Compound	Method	Remark	log10 k_des(200 °C) in s⁻¹	log10 k_des(300 °C) in s⁻¹	log10 k_des(400 °C) in s⁻¹
MoOBr bound to the silicon-terminated (10-11) face of hexagonal-phase MoSi2	detailed balance with unit sticking on r²SCAN+rVV10//rev-vdW-DF2	the same calculation in rev-vdW-DF2 missed its lab check on binding energies	-37.7	-27.8	-20.9
HF adsorbate on NiSi2(111), Si-terminated	detailed balance with unit sticking on optB88-vdW//rev-vdW-DF2	the same calculation in rev-vdW-DF2 missed its lab check on binding energies	11.8	12.0	12.2